formula, case, theory, total magnetisation (charge state +2) [μ_B], total magnetisation (charge state +1) [μ_B], total magnetisation (charge state 0) [μ_B]
m-HfO2, (La_{Hf}–Li_{i}) defect complex, hybrid DFT (HSE06), 2, 1, 0